crystal & symmetry & system & method & phonon thermal conductivity in the a direction inside one 100 nm grain [W/(m·K)] & intragranular κ_lat along the b axis (grain size 100 nm) [W/(m·K)] & c-axis lattice thermal conductivity of a single 100 nm grain [W/(m·K)] \\
\hline
berthierite (FeSb2S4) & Pnma, no. 62 & at a temperature of 300 K & r2SCAN & 0.67 & 2.0 & 0.50 \\
monoclinic sodium bismuth magnesium oxide (Na3BiMg2O6) & C2/m, no. 12 & at a temperature of 600 K & r2SCAN & 2.9 & 2.8 & 1.8 \\
GaGeS & R-3m & at 300 K & r2SCAN+rVV10 & 12 & 12 & 0.89 \\
Sc2GeO5 & C2/c & at 600 K & r2SCAN & 3.8 & 3.4 & 3.6 \\
rhombohedral Ba1 Mg2 O8 P2 & R-3, no. 148 & at a temperature of 600 K & r2SCAN & 3.0 & 3.0 & 1.1 \\